In-La-O in the amorphous phase, cation composition In:La = 5:1 by TASK (remark: a learned potential made the glass; not checked against measurements) -> mean m*_e (electron effective mass) 0.310 m_0